Computed values

Q: What does r²SCAN give for Ca$_{2}$Ta$_{2}$O$_{6}$F (Fd-3m)?
A: The density is 6.71 g/cm³.

Q: What does r²SCAN give for Y$_{5}$BS$_{4}$ (I4/m)?
A: The mean Bader charge (Y) is 1.76 e, the mean Bader charge (B) is -2.41 e and the mean Bader charge (S) is -1.60 e.